First-principles data

- InGeTe2 (R-3m), (11-20) slab, 6.4 Å thick film: DFT (r2SCAN) electron work function 4.73 eV
- InAlGaP2As (C2): PET-OMAD-S (machine-learned potential) Hill-averaged shear modulus GH 34.25 GPa, E_Hill 88.42 GPa, highest Gamma-point phonon wavenumber of the calculated cell 399.2 cm-1, mixing energy relative to InAl2P2As and InGa2P2As in the Imm2 structure 1.897 meV per atom, Poisson's ratio (Voigt–Reuss–Hill average) 0.291, estimated Vickers hardness (empirical correlation) 5.172 GPa